| Crystal | Space group | Case | Method | Remark | Result |
|---|---|---|---|---|---|
| orthorhombic O$_{4}$Sr$_{2}$Zr | Pbam | calculated at 600 K | DFT (r2SCAN) | - | lattice thermal conductivity (a) 2.6 W/(m K); lattice thermal conductivity (b) 2.8 W/(m K); lattice thermal conductivity (c) 4.5 W/(m K) |
| orthorhombic copper sesquioxide | Fdd2 | - | DFT (r2SCAN) | signs depend on the cell's orientation | piezoelectric strain coefficient (d15) 5.2 pC/N; piezoelectric strain coefficient (d24) 1.2 pC/N; piezoelectric strain coefficient (d31) 1.7 pC/N; piezoelectric strain coefficient (d32) 2.4 pC/N; piezoelectric strain coefficient (d33) -3.6 pC/N |
| pyrite-type platinum dibismuthide | - | holes | r2SCAN+SOC | The undoped crystal's own electrons and holes change the coefficient by 10 μV/K or more up to 10²¹ per cm³ at 300 K, up to 10²¹ at 600 K and up to 10²¹ at 900 K, and the second set's often at heavier doping and lower temperature too. Those values hang on the overlap, and on giving electrons and holes the same relaxation time. HSE06 gives these bands no gap | Seebeck coefficient at 300 K (doping 1e+18 per cm³) 9 μV/K; Seebeck coefficient at 300 K (doping 1e+19 per cm³) 9 μV/K; Seebeck coefficient at 300 K (doping 1e+20 per cm³) 11 μV/K; Seebeck coefficient at 300 K (doping 1e+21 per cm³) 24 μV/K |
| PbSn3Te4 | Pm-3m | holes | r2SCAN+SOC | The undoped crystal's own electrons and holes change the coefficient by 10 μV/K or more up to 10¹⁹ per cm³ at 300 K, up to 10¹⁹ at 600 K and up to 10²⁰ at 900 K, and the second set's often at heavier doping and lower temperature too. Those values hang on the overlap, and on giving electrons and holes the same relaxation time. r2SCAN can close a real gap. HSE06 gives these bands no gap | highest power factor over relaxation time (300 K) 47 ×10¹⁰ W/(m K² s); highest power factor over relaxation time (600 K) 100 ×10¹⁰ W/(m K² s); highest power factor over relaxation time (900 K) 140 ×10¹⁰ W/(m K² s) |
| trigonal GaSiTe$_{3}$ | P-31m | - | r2SCAN+SOC | The undoped crystal's own electrons and holes change the coefficient by 10 μV/K or more up to 10¹⁸ per cm³ at 300 K, up to 10¹⁹ at 600 K and up to 10²⁰ at 900 K, and the second set's often at heavier doping and lower temperature too. Those values, of which some even have their sign reversed, hang on the gap, and on giving electrons and holes the same relaxation time. r2SCAN usually makes a gap too narrow. HSE06 gives these bands a gap of 0.42 eV | undoped Seebeck coefficient (a, 300 K) 99 μV/K; undoped Seebeck coefficient (a, 600 K) -2 μV/K; undoped Seebeck coefficient (a, 900 K) -61 μV/K; undoped Seebeck coefficient (c, 300 K) -391 μV/K; undoped Seebeck coefficient (c, 600 K) -238 μV/K; undoped Seebeck coefficient (c, 900 K) -153 μV/K |
| trigonal AlCaHSi | P3m1 | - | HSE06+SOC | - | undoped conductivity over relaxation time (600 K) 0.0014 ×10¹⁸ per Ω m s; undoped conductivity over relaxation time (900 K) 0.045 ×10¹⁸ per Ω m s |
| hexagonal Al$_{6}$CoGe$_{2}$ | P-62m | - | DFT (r2SCAN) | - | plasma energy 5.0 eV; root mean square Fermi speed 0.93 ×10⁶ m/s; states of both spins at Fermi level 0.17 per eV per atom; electron phonon coupling lambda 0.33; transport electron phonon coupling 0.33; phonon energy below which half of the transport coupling lies 16 meV |
| monoclinic Co$_{3}$LaO$_{6}$ | C2/m | calculated at 600 K | r2SCAN+U | - | frequency below which heat is carried (50%) 210 cm-1; frequency below which heat is carried (90%) 352 cm-1 |
| RhRuF6 | R-3 | at 300 K | DFT (r2SCAN) | - | median free path (heat carriers) 51 nm; median speed (heat carriers) 3.6 km/s; median lifetime (heat carriers) 13 ps |
| Ba2MgBi2 | Ibam | - | r2SCAN+SOC | The undoped crystal's own electrons and holes change the coefficient by 10 μV/K or more up to 10¹⁸ per cm³ at 600 K and up to 10¹⁹ at 900 K, and the second set's often at heavier doping and lower temperature too. Those values hang on the gap, and on giving electrons and holes the same relaxation time. r2SCAN usually makes a gap too narrow. HSE06 gives these bands a gap of 0.51 eV | undoped Seebeck coefficient (300 K) 36 μV/K; undoped Seebeck coefficient (600 K) 4 μV/K; undoped Seebeck coefficient (900 K) -11 μV/K |
| monoclinic AlLa$_{2}$N$_{3}$ | C2/c | electrons as charge carriers | r2SCAN+SOC | - | Seebeck coefficient at 300 K (doping 1e+18 per cm³) -570 μV/K; Seebeck coefficient at 300 K (doping 1e+19 per cm³) -373 μV/K; Seebeck coefficient at 300 K (doping 1e+20 per cm³) -186 μV/K; Seebeck coefficient at 300 K (doping 1e+21 per cm³) -58 μV/K |
| orthorhombic calcium chlorite | Ccce | - | r2SCAN+rVV10 | - | rms displacement at 298 K (O, a) 0.102 Å; rms displacement at 298 K (O, b) 0.135 Å; rms displacement at 298 K (O, c) 0.104 Å |
| monoclinic F$_{5}$Mn$_{6}$O$_{7}$ | Cm | - | r2SCAN+U and HSE06 | signs depend on the cell's orientation | piezoelectric stress coefficient (e11) -0.12 C/m²; piezoelectric stress coefficient (e12) 0.14 C/m²; piezoelectric stress coefficient (e13) -0.09 C/m²; piezoelectric stress coefficient (e15) 0.08 C/m²; piezoelectric stress coefficient (e24) 0.00 C/m²; piezoelectric stress coefficient (e26) 0.01 C/m² |
| orthorhombic BaN$_{8}$Si$_{6}$ | Imm2 | - | DFT (r2SCAN) | - | Frohlich coupling (hole) 3.1; Frohlich coupling (electron) 2.4 |
| tetragonal Li$_{4}$N$_{2}$Sr | I4$_{1}$/amd | - | DFT (r2SCAN) | - | energy above hull 0.0 meV/atom; cohesive energy 3.06 eV/atom; density 2.46 g/cm³ |
| monoclinic AgSeTeY | P2$_{1}$ | calculated at 300 K | r2SCAN+rVV10 | - | lattice thermal conductivity 1.0 W/(m K); isotopically pure lattice thermal conductivity 1.0 W/(m K); lattice thermal conductivity in 100 nm grains 0.78 W/(m K); lattice thermal diffusivity 0.68 mm²/s; isochoric heat capacity 1.51 MJ/(m³ K); heat capacity weighted anharmonic linewidth percent of frequency 5.0 |